Calculated properties

NaSn$_{2}$S (R$\bar{3}$m)
functional: r2SCAN+rVV10
energy of formation: -0.59 eV/atom

BaSiH6 (R-3m)
functional: r2SCAN+rVV10
volume: 11.0 Å³/atom

Ag2CuAsS4 (Pmn21)
functional: r2SCAN
electronic permittivity by r2SCAN: 9.43

K$_{3}$NaW$_{2}$O$_{8}$ (P$\bar{3}$m1)
functional: HSE06
calculated band gap: 6.46 eV